{"compound": "trirutile LiFe2F6", "space_group": "P42nm, No. 102", "method": "r2SCAN+U and HSE06", "remark": "signs depend on the cell's orientation", "e15 coefficient [C m⁻²]": -0.10, "e31 coefficient [C m⁻²]": 0.10, "e33 coefficient [C m⁻²]": 0.28}
{"compound": "CsHgBr3", "space_group": "P3121, No. 152", "method": "r2SCAN+rVV10 and r2SCAN", "remark": "signs depend on the cell's orientation", "e11 coefficient [C m⁻²]": -0.09, "e14 coefficient [C m⁻²]": -0.01}
{"compound": "SrSiP2", "space_group": "I-42d, No. 122", "method": "r²SCAN", "remark": "signs depend on the cell's orientation", "e14 coefficient [C m⁻²]": 0.35, "e36 coefficient [C m⁻²]": 1.65}
{"compound": "BaAg2SiS4", "space_group": "I222, No. 23", "method": "r²SCAN", "remark": "signs depend on the cell's orientation", "e14 coefficient [C m⁻²]": 0.02, "e25 coefficient [C m⁻²]": -0.19, "e36 coefficient [C m⁻²]": 0.06}
{"compound": "YScO2(O2)", "space_group": "Cm", "method": "r²SCAN", "remark": "signs depend on the cell's orientation", "e11 coefficient [C m⁻²]": 0.54, "e12 coefficient [C m⁻²]": -0.39, "e13 coefficient [C m⁻²]": 0.10, "e15 coefficient [C m⁻²]": 0.20, "e24 coefficient [C m⁻²]": -0.12, "e26 coefficient [C m⁻²]": -0.33}
{"compound": "GeTeSe", "space_group": "P1", "method": "r2SCAN+rVV10 and r2SCAN", "remark": "signs depend on the cell's orientation", "e21 coefficient [C m⁻²]": 0.21, "e22 coefficient [C m⁻²]": 0.04, "e23 coefficient [C m⁻²]": 0.03, "e24 coefficient [C m⁻²]": 0.08, "e25 coefficient [C m⁻²]": -0.19, "e26 coefficient [C m⁻²]": 0.06}
{"compound": "Eu7Cl2F12", "space_group": "P-6, No. 174", "method": "r2SCAN and HSE06", "remark": "signs depend on the cell's orientation", "e11 coefficient [C m⁻²]": 0.22, "e22 coefficient [C m⁻²]": 0.14}
{"compound": "Na3BiO3", "space_group": "I-43m", "method": "r²SCAN", "remark": "signs depend on the cell's orientation", "e14 coefficient [C m⁻²]": -0.02}
{"compound": "ZnAl2TeSe3", "space_group": "P1, No. 1", "method": "r2SCAN+rVV10 and r2SCAN", "remark": "signs depend on the cell's orientation", "e31 coefficient [C m⁻²]": 0.00, "e32 coefficient [C m⁻²]": 0.00, "e33 coefficient [C m⁻²]": -0.01, "e34 coefficient [C m⁻²]": -0.01, "e35 coefficient [C m⁻²]": -0.02, "e36 coefficient [C m⁻²]": 0.10}
{"compound": "CaSc2TiO6", "space_group": "R3, No. 146", "method": "r²SCAN", "remark": "signs depend on the cell's orientation", "e11 coefficient [C m⁻²]": -0.57, "e14 coefficient [C m⁻²]": 0.10, "e15 coefficient [C m⁻²]": -0.39, "e22 coefficient [C m⁻²]": -0.01, "e31 coefficient [C m⁻²]": -0.40, "e33 coefficient [C m⁻²]": -0.12}
{"compound": "Zn2WMoN4", "space_group": "P-6m2", "method": "r²SCAN", "remark": "signs depend on the cell's orientation", "e22 coefficient [C m⁻²]": 0.33}
{"compound": "CaLa2Se4", "space_group": "I-42d, No. 122", "method": "r2SCAN+rVV10 and r2SCAN", "remark": "signs depend on the cell's orientation", "e14 coefficient [C m⁻²]": -0.29, "e36 coefficient [C m⁻²]": -0.33}